{"compound": "polar orthorhombic (Pca21) ZrO2 with Nd on 6.25% of the cation sites and compensating vacancies on 1.56% of the O sites", "system": "stress-free, one quasi-random Zr30Nd2O63 cell", "method": "r2SCAN+rVV10", "mean Bader charge of Nd [e]": 2.20, "mean Bader charge of Zr [e]": 2.69, "mean Bader charge of O [e]": -1.35}